compound  symmetry  theory  remark  result
TiTaAlC  P-6m2  r2SCAN meta-GGA  -  elastic constant C11 361 GPa; elastic constant C12 90.0 GPa; elastic constant C13 98.9 GPa; elastic constant C33 310 GPa; elastic constant C44 141 GPa
B33 TiNi  -  r2SCAN meta-GGA  -  elastic constant C11 222 GPa; elastic constant C12 99.7 GPa; elastic constant C13 142 GPa; elastic constant C22 275 GPa; elastic constant C23 143 GPa; elastic constant C33 262 GPa
ZrSn(PO4)2  C2/m  r2SCAN meta-GGA  -  elastic constant C11 92.6 GPa; elastic constant C12 49.9 GPa; elastic constant C13 35.9 GPa; elastic constant C22 190 GPa; elastic constant C23 58.8 GPa; elastic constant C33 106 GPa
NbPd2Pt3  P2_1/m  r2SCAN meta-GGA  -  elastic constant C44 121 GPa; elastic constant C55 67.0 GPa; elastic constant C66 129 GPa; elastic constant C15 -0.9 GPa; elastic constant C25 -1.7 GPa; elastic constant C35 1.0 GPa
Zn4Ga  R-3m  r2SCAN meta-GGA  elastically unstable  elastic constant C11 81.2 GPa; elastic constant C12 69.4 GPa; elastic constant C13 75.3 GPa; elastic constant C33 132 GPa; elastic constant C44 35.5 GPa; elastic constant C14 18.2 GPa
BaCuSn  C2/m  r2SCAN meta-GGA  -  elastic constant C46 9.4 GPa
MnRuSi  Pnma  r2SCAN meta-GGA  -  elastic constant C11 161 GPa; elastic constant C12 120 GPa; elastic constant C13 124 GPa; elastic constant C22 268 GPa; elastic constant C23 139 GPa; elastic constant C33 318 GPa
MgAg4Au5  P4/mmm  r2SCAN meta-GGA  elastically unstable  elastic constant C11 108 GPa; elastic constant C12 119 GPa; elastic constant C13 113 GPa; elastic constant C33 147 GPa; elastic constant C44 44.2 GPa; elastic constant C66 65.4 GPa
Y3AlVS7  P6_3  r2SCAN meta-GGA  -  elastic constant C11 115 GPa; elastic constant C12 33.0 GPa; elastic constant C13 45.4 GPa; elastic constant C33 114 GPa; elastic constant C44 44.5 GPa
Sr2MnGe2O7  P-421m  r2SCAN+U  -  elastic constant C11 121 GPa; elastic constant C12 73.0 GPa; elastic constant C13 51.3 GPa; elastic constant C33 130 GPa; elastic constant C44 25.3 GPa; elastic constant C66 40.2 GPa
V5MoFe4  P4/mmm  r2SCAN meta-GGA  -  elastic constant C11 276 GPa; elastic constant C12 72.0 GPa; elastic constant C13 64.7 GPa; elastic constant C33 269 GPa; elastic constant C44 74.8 GPa; elastic constant C66 83.0 GPa
NiRhTe4  C2/m  r2SCAN+rVV10  -  elastic constant C46 -10.2 GPa
Sc6SeS3  P21/m  r2SCAN meta-GGA  -  elastic constant C44 52.1 GPa; elastic constant C55 28.0 GPa; elastic constant C66 57.9 GPa; elastic constant C15 5.1 GPa; elastic constant C25 5.4 GPa; elastic constant C35 8.3 GPa
HfTiNb6  Cmmm  r2SCAN meta-GGA  -  elastic constant C11 203 GPa; elastic constant C12 121 GPa; elastic constant C13 131 GPa; elastic constant C22 192 GPa; elastic constant C23 137 GPa; elastic constant C33 197 GPa
Bi2O2S  Pnnm  r2SCAN meta-GGA  -  elastic constant C44 15.8 GPa; elastic constant C55 33.0 GPa; elastic constant C66 31.3 GPa
K2Nd(NO3)5·2H2O  Fdd2  r2SCAN meta-GGA  -  elastic constant C44 9.6 GPa; elastic constant C55 6.8 GPa; elastic constant C66 12.2 GPa
BiCrAsO6  C2  r2SCAN+U  -  elastic constant C44 60.8 GPa; elastic constant C55 77.9 GPa; elastic constant C66 63.7 GPa; elastic constant C15 31.5 GPa; elastic constant C25 -26.2 GPa; elastic constant C35 8.6 GPa
Mn7F18  P-1  r2SCAN+U  -  elastic constant C44 20.5 GPa; elastic constant C55 8.7 GPa; elastic constant C66 18.1 GPa; elastic constant C14 2.3 GPa; elastic constant C15 -4.1 GPa; elastic constant C16 -3.7 GPa
Sr5Ge2N6  C2/c  r2SCAN meta-GGA  -  elastic constant C46 -9.0 GPa
Y4PtAg  F-43m  r2SCAN meta-GGA  -  elastic constant C11 103 GPa; elastic constant C12 44.9 GPa; elastic constant C44 25.2 GPa
Na2O2·8H2O  C2/c  r2SCAN+rVV10  -  elastic constant C11 56.0 GPa; elastic constant C12 26.7 GPa; elastic constant C13 22.3 GPa; elastic constant C22 59.5 GPa; elastic constant C23 20.5 GPa; elastic constant C33 37.8 GPa
C16H13ClOS  Cc  r2SCAN+rVV10  -  elastic constant C11 35.5 GPa; elastic constant C12 4.2 GPa; elastic constant C13 7.4 GPa; elastic constant C22 16.1 GPa; elastic constant C23 9.5 GPa; elastic constant C33 19.4 GPa
Cu8GaAl2  C2/m  r2SCAN meta-GGA  -  elastic constant C11 242 GPa; elastic constant C12 132 GPa; elastic constant C13 69.3 GPa; elastic constant C22 183 GPa; elastic constant C23 128 GPa; elastic constant C33 248 GPa
Nb3SBr7  P3m1  r2SCAN+rVV10  -  elastic constant C11 107 GPa; elastic constant C12 29.9 GPa; elastic constant C13 9.9 GPa; elastic constant C33 36.7 GPa; elastic constant C44 9.1 GPa; elastic constant C14 2.2 GPa
Ba3BPS7  Pnma  r2SCAN+rVV10  -  elastic constant C11 59.7 GPa; elastic constant C12 15.6 GPa; elastic constant C13 30.1 GPa; elastic constant C22 78.3 GPa; elastic constant C23 17.1 GPa; elastic constant C33 69.0 GPa
Ti5RuIr4  P4/mmm  r2SCAN meta-GGA  elastically unstable  elastic constant C11 213 GPa; elastic constant C12 319 GPa; elastic constant C13 163 GPa; elastic constant C33 412 GPa; elastic constant C44 86.3 GPa; elastic constant C66 87.7 GPa
La3SbP2  Immm  r2SCAN+rVV10  -  elastic constant C44 28.4 GPa; elastic constant C55 68.2 GPa; elastic constant C66 30.0 GPa
YVB4  Pbam  r2SCAN meta-GGA  -  elastic constant C44 221 GPa; elastic constant C55 218 GPa; elastic constant C66 228 GPa
Sr3Cu2P4  C2/m  r2SCAN meta-GGA  -  elastic constant C11 108 GPa; elastic constant C12 29.5 GPa; elastic constant C13 33.6 GPa; elastic constant C22 168 GPa; elastic constant C23 34.6 GPa; elastic constant C33 95.0 GPa
BaAuInGa2  Imm2  r2SCAN meta-GGA  -  elastic constant C44 32.7 GPa; elastic constant C55 38.1 GPa; elastic constant C66 28.0 GPa
BaAu2Te2S6  P-1  r2SCAN+rVV10  -  elastic constant C24 -4.5 GPa; elastic constant C25 4.3 GPa; elastic constant C26 -1.2 GPa; elastic constant C34 -8.2 GPa; elastic constant C35 10.4 GPa; elastic constant C36 -5.3 GPa
BaMo3Te3  P63/m  r2SCAN+rVV10  -  elastic constant C11 74.9 GPa; elastic constant C12 35.3 GPa; elastic constant C13 34.5 GPa; elastic constant C33 184 GPa; elastic constant C44 42.3 GPa